| Crystal | Symmetry | System | Theory | Remark | Result |
|---|---|---|---|---|---|
| SiO₂/Si₀.₇₅Ge₀.₂₅(001) system with the in-plane lattice parameter fixed to that of Si | - | O atom (bonded to 2 Si at 1.62 to 1.63 Å with an angle of 147°; 2.3 Å from the defect's centre; 4.5 Å into the amorphous SiO2 from the interface) at an O vacancy (charge 0; 5.6 Å into the amorphous SiO2 from the interface) in a stack | HSE06 ΔSCF | atoms' shifts narrowly missed their lab check; one small model of the interface; the alloy is an ordered stand-in | ΔBE(O 1s) vs. the interior mean of defect-free amorphous SiO₂ -0.31 eV |
| monoclinic ZrO₂, space group P21/c, doped with aluminum (12.5% of cation sites) and containing 3.12% compensating oxygen vacancies | - | epitaxially strained to the (111) plane of the polar phase at +2% biaxial strain, in its own lowest-energy orientation, single Zr₂₈Al₄O₆₂ SQS | HSE06 on r2SCAN+rVV10 geometries | not checked against measurements; the polar phase is strongly distorted | energy referenced to the polar Pca21 film 19.9 meV per formula unit |
| Zn at the coincidence interface of Ru(0001) with Ta-terminated WC-type TaN(0001) | - | one solute atom per 1.01 nm², matched at 16:13 surface cells, rotated by 13.9°, TaN strained by 2.2% and 2.2% | RPBE | the same calculation in r2SCAN missed its lab check; an idealized interface, with no sites tried inside the TaN; the conductor would break within itself first | solute-induced change in the work of separation per solute atom in the Rice-Wang model, solute on the TaN side after fracture (negative = embrittling) -0.91 eV |
| one H₂ molecule on a free-standing 1H-MoTe₂ sheet one formula unit thick with one Te vacancy in the upper face | - | - | HSE06-D3(BJ) on r2SCAN+rVV10 geometries | r2SCAN+rVV10 missed its lab check on the few such cases measured; the molecule can also react with the sheet | upper-side physisorption binding energy, negative if binding is favourable -0.120 eV |
| a-InGaZnO (In:Ga:Zn = 1:4:1) | - | Ga atom (bonded to 5 O; 3.40 Å from the defect) at an O vacancy holding two H (charge 0; as two H on metals; the missing O was bonded to 3 Ga and 1 Zn; nearest metals Ga at 1.7 Å, Ga at 2.0 Å, Ga at 2.4 Å, Zn at 2.7 Å and Ga at 3.5 Å) | HSE06 on r2SCAN geometries | such values missed their lab check; a learned potential made the glass | ⁷¹Ga quadrupolar coupling constant C_Q 19.7 MHz |
| zinc-blende InP | - | Be_In defect, ground-state configuration in each charge state | DD-r2SCAN | - | one third of the trace of the isotropic elastic dipole tensor, Tr(P)/3, in the -1 charge state with the Fermi energy at the valence-band edge (positive if the defect expands the lattice) -11.0 eV |
| dissociation of Ru(acac)3* into Ru(acac)2* and acac* on Ru(101̄5) with 10.6 preadsorbed B atoms per nm² | - | 1.69 nm² cell, acac: acetylacetonate | r2SCAN+rVV10//rev-vdW-DF2 | the same calculation in rev-vdW-DF2 missed its lab check on clean surfaces' barriers; the surface itself rearranges; the program warned about an electronic state; the search may have missed a lower arrangement of the layer; DFT didn't follow the whole path | activation energy (E_a) relative to the adsorbed reactant state 0.71 eV |
| reaction Cu(hfac)(cod)* → Cu(CF3C(O)CC(CF3)O)(cod)* + H* on Al-terminated θ-CuAl2(001) precovered with 1.6 hfac per nm² | - | 1.83 nm² cell, cod: 1,5-cyclooctadiene, hfac: hexafluoroacetylacetonate | RPBE//rev-vdW-DF2 | the surface itself rearranges; the layer rearranges into a higher form than its reference, and a lower one may exist | transition-state energy referenced to the vapor-phase reactant 2.78 eV |
| a single F adatom on Zn(0001) | - | - | PBEsol | the same calculation in r2SCAN+rVV10 missed its lab check on barriers | lowest hopping diffusion barrier 0.054 eV |
| AlAs (F-43m) with Mg on 3.12% of the Al sites (6.8×10²⁰ cm⁻³) | - | periodic array of neutral dopants, at the undoped r2SCAN lattice, no spin-orbit coupling | HSE06 on r2SCAN geometries | this method missed its lab check | calculated doping-induced band gap change between the host-like band edges -0.046 eV |
| diffusion of the pair of substitutional Ge and a vacancy on Si sites in bulk C11b WSi2 | - | - | PBEsol | not checked against measurements | migration barrier E_m 0.82 eV |
| sinoite (Si₂N₂O) | - | P_Si-C_N complex, charge +1, spin 1/2, about C1 symmetry, nucleus: P with 1 O at 1.56 Å, 2 N at 1.63 to 1.65 Å and 1 C at 1.73 Å, part of the defect, 1.73 Å from the atom with the most spin | PBEsol on HSE06 geometries | - | Voronoi atomic spin population ρ 0.018 electrons |
| bare β-Si₃N₄ (0001) surface | - | surface Si atom (bonded to 3 N, and to Cl of the adsorbate; 0.3 Å below the adsorbate-free surface's top heavy atom; Si-N 1.61 to 1.75 Å, Si-adsorbate Cl 2.24 Å; one of 2 alike) beside intact adsorbed TaCl5, coverage 0.67 × 10¹⁴ cm⁻² | r2SCAN ΔSCF on r2SCAN+rVV10 geometries | its lab check passed, but had no case like this; the surface is metastable, as it has a lower form; partly dissociated, with a bond stretched by over 18% | E_B(Si 2p3/2) (adsorbate-free surface E_vac = 0, calibrated to one experimental line) 106.99 eV; Si 2p3/2 BE shift from the substrate signal 0.19 eV; initial-state component of the Si 2p3/2 binding energy shift with respect to the substrate line 0.25 eV; relaxation contribution to the Si 2p3/2 chemical shift with respect to the substrate peak -0.06 eV |
| wurtzite AlN | - | C_N-C_N complex, charge +3, Cs symmetry, atom: one of the defect's two C, with 1 C and 4 Al as neighbours | r²SCAN | - | Einstein frequency along the stiffest axis (all other atoms fixed) 1017 1/cm; middle principal Einstein frequency of the atom with the rest of the lattice held fixed 649 1/cm; Einstein-oscillator wavenumber ν̃_E for one atom vibrating along its axis of smallest force constant in an otherwise rigid lattice 375 1/cm |
| a-InGaZnO (In:Ga:Zn = 1:3:6) | - | O atom (neighbours Ga at 1.77 Å (which has 4 O), Ga at 1.91 Å (4 O), Zn at 2.07 Å (4 O); 2.45 Å from the defect) at interstitial H (charge -1; as H on metal; nearest metals Zn at 1.7 Å, Ga at 1.7 Å, Zn at 2.5 Å, Zn at 2.9 Å and Zn at 3.1 Å) | HSE06 ΔSCF on r2SCAN geometries | not checked against measurements; a learned potential made the glass; usually not the lowest form at this charge; without the cell's charged background, about 0.2 eV higher per unit of positive charge | O 1s core-level shift (CLS) from the mean O binding energy in the pristine film -0.43 eV |
| quartz (SiO₂) | P3₂21, no. 154 | Bᵢ defect, net spin moment: 0 μB for charge +1, 1 μB for charge 0, metastable defect configuration for charge +1 | HSE06 | one charge is never the lowest (negative U); such values missed their lab check | emission FWHM at 0 K for electron capture in charge state +1 0.62 eV; PL band width W(0 K) for hole capture by the 0 state 0.60 eV |
| Si dangling bond with two Si and one O back bonds near the Si(001)/HfSiO₄ interface | - | 0.7 Å into the Si from interface 1, the upper (001) face of Si against HfSiO4, total charge 0, reaction: Si-H + HCl → Si-Cl + H2 | r2SCAN+rVV10 | one path at one site in one model; not checked against measurements | forward energy barrier 0.71 eV |
| amorphous HfO₂ with 6.7 OH groups/nm² | - | surface Hf atom (bonded to 7 O, and to Cl of the adsorbate; 3.6 Å below the adsorbate-free surface's top heavy atom) beside intact adsorbed WCl6, coverage 0.84 × 10¹⁴ cm⁻² | r2SCAN+rVV10 | one small patch, and a learned potential made the glass; at best metastable, as a reacted form is lower; a bond of the surface opens | minimum bond distance r_min(Hf–O) 2.05 Å; largest bond length d(Hf–O) 2.41 Å; hafnium–chlorine bond distance to the adsorbate 2.98 Å |
| extra O atom at an interstitial site near the amorphous Al₂O₃/amorphous SiO₂ interface | - | 3.4 Å into the amorphous Al2O3 from interface 1, bonded to 1 O + 1 Si at charge +1, bonded to 2 Si at charge -2, Fermi level at the VBM of amorphous Al2O3, against O2 molecules | r²SCAN | one site in one model; its depth differs with its charge; not checked against measurements | ΔE_f, charge state +1 0.99 eV; ΔE_f, charge state -1 2.73 eV |
| Os1 Si1 | Pm3̄m, no. 221 | freestanding (110) thin film (t = 0.62 nm), 3-layer slab | PBEsol + non-self-consistent spin-orbit coupling on rescaled r2SCAN geometries | - | density of states at the Fermi level 0.732 states/(eV atom) |
| antiferrodistortive SrTiO₃ | - | Cr_Ti defect, charge +1, spin 1/2, about C1 symmetry, nucleus: O with 1 Cr at 1.75 Å, 1 Ti at 2.28 Å and 3 Sr at 2.63 to 2.82 Å, 1.75 Å from the atom with the most spin | HSE06 | some of the distortion may be the host's own | PAW-sphere p spin population of the atom -0.074 electrons |
| non-crystalline Ga₂O₃ | - | O atom (bonded to 3 Ga; 2.91 Å from the defect) (the lower in coupling of 2 such) at interstitial H (charge -1; as H on metal; nearest metals Ga at 1.5 Å, Ga at 2.5 Å, Ga at 2.8 Å, Ga at 3.2 Å and Ga at 3.4 Å) | LAK on r2SCAN geometries | such values missed their lab check; a learned potential made the glass; usually not the lowest form at this charge | ¹⁷O C_Q 4.95 MHz |
| non-crystalline In-Ga oxide of metal composition In:Ga = 1:5 | - | O atom (of those within 4 Å) whose 1s level changes most at an O vacancy (charge 0) | r2SCAN with a full core hole | such values missed their lab check; a learned potential made the glass; some sites include a lasting rearrangement of the glass | SD (1σ) of the shift in O K-edge XANES centroid energy over 32 sites 0.26 eV; mean change in the first moment of the O K-edge absorption spectrum of each atom on introducing the defect, over the 4 O atoms bonded to 2 Ga -0.10 eV; mean change in the first moment of the O K-edge absorption spectrum of each atom on introducing the defect, over the 15 O atoms bonded to 3 Ga -0.01 eV; ⟨ΔE_centroid⟩ (O K-edge XAS, same atom with defect minus without, mean over the 11 sites bonded to 1 In and 2 Ga) -0.02 eV |
| Si-Ge bond breaking by HF(aq) in SiGe modeled as a Si(GeH₃)(SiH₃)(OH)-GeH₃ cluster | - | 3 added explicit waters, c(etchant) = 1 mol/L, along the associative path | LC-ωPBE-D3(BJ)/SMD//B3LYP-D4 | this method missed its lab check; in ωB97M-V/SMD it lies below a neighboring minimum, so is no barrier from that side | Gibbs free energy of the first transition state (Si-F bond formation and 2 H transfers) relative to the separated reactants at 25 °C 61.6 kJ mol⁻¹ |
| non-crystalline In-Ga oxide of metal composition In:Ga = 2:1 | - | O atom (bonded to 2 In and 1 Ga at 1.85 to 2.32 Å), melt-quench model no. 4, without defects | HSE06 on r2SCAN geometries | such values missed their lab check; a learned potential made the glass | ¹⁷O C_Q 5.02 MHz |
| wurtzite BeO | P63mc | Mg on Be's site, charge -2 | PBEsol (partly with r2SCAN force constants) + T-matrix | not checked against measurements; the defect's scattering is probably a little low; a charged defect's resonance can depend on the cell's size | ν_res, lowest resonant scattering frequency of phonons, sharp or broad, from phase shifts 4.0 THz |
| hydroxyl-terminated hexagonal La₂O₃(0001) with a surface OH density of 10.0 nm⁻² | - | surface O atom (bonded to 2 La, and to Ti of the adsorbate; 0.1 Å below the adsorbate-free surface's top heavy atom) beside the adsorbed product of the step O-Ti(NMe2)3* + H2O → O-Ti(NMe2)2(OH)* + HNMe2 (earlier: Ti(NMe2)4 binds at O-H and loses NMe2 as HNMe2), coverage 0.83 × 10¹⁴ cm⁻² | PBEsol ΔSCF on r2SCAN+rVV10 geometries | its lab check passed, but had no case like this; one of several forms of this termination; the surface is metastable, as it has a lower form; the substrate's O line converged slowly; the product may have lower forms; a little less sure, as it converged slowly | O 1s BE shift from the substrate signal 0.90 eV |
| gaseous WSF2 | - | name: difluorosulfidotungsten | binary-encounter-Bethe (BEB) theory on G0W0 levels//ωB97X-D3(BJ) | not checked against measurements | 10 eV total electron ionisation (EI) cross-section 0.268 Å²; 12 eV total electron ionisation (EI) cross-section 0.812 Å²; 15 eV total electron ionisation (EI) cross-section 2.17 Å²; 20 eV total electron ionisation (EI) cross-section 4.40 Å²; 30 eV total electron ionisation (EI) cross-section 7.65 Å²; 50 eV total electron ionisation (EI) cross-section 10.2 Å² |
| clean TiN(100) surface | - | surface Ti atom (bonded to 5 N, and to C of the adsorbate; 0.1 Å above the adsorbate-free surface's top heavy atom) beside the adsorbed product of the step AlMe3 → AlMe2* + Me*, coverage 0.86 × 10¹⁴ cm⁻² | RPBE ΔSCF on r2SCAN+rVV10 geometries | its lab check passed, but had no case like this; the program warned about the relaxation's electronic state; the product may have lower forms | Ti 2p3/2 BE shift from the substrate signal 0.28 eV |
| GaN(0001), with NH2 on three in four of the top Ga atoms and NH3 on the rest, after adsorbing 5.7 HCl per nm² | - | 1.05 nm² cell | r2SCAN+rVV10 | a rebuilt layer, which a real surface needn't reach; from a provisional projection; the polar slab has an unscreened field | bond-averaged H-N ICOHP for added H atoms with N coordination number 1 -9.32 eV; average H–N ICOBI of added H atoms coordinated to 1 N 0.83 |
| F⁻-containing aqueous H₂O₂ oxidation of Si(OH)₂F-CH₂SiH₃ at its Si-C bond (cluster model of SiC or SiCO) | - | 3 extra waters included explicitly, relative to the preassociated etchant at 1 M, multistep oxidation path | ωB97M-V/C-PCM//B3LYP-D4 | this method missed its lab check; the change with temperature is unreliable; probably too high, as this functional overestimates saddles with a long O-O bond | lg(k/s⁻¹) per bond from Eyring theory at 80 °C and c(preassociated etchant) = 1 mol/L -9.6 |
| c-BN | - | O_N-C_N complex, charge +1, spin 1/2, about C1 symmetry, nucleus: N with 4 B at 1.54 to 1.59 Å, 2.6 Å from the atom with the most spin | DD-PBE0 on HSE06 geometries | - | ¹⁴N isotropic hyperfine coupling constant 4.86 MHz; nitrogen-14 anisotropic hyperfine parameter (A∥ − a)/2 3.53 MHz; ¹⁴N nuclear quadrupole coupling constant 0.49 MHz; Voronoi atomic spin population ρ 0.053 electrons |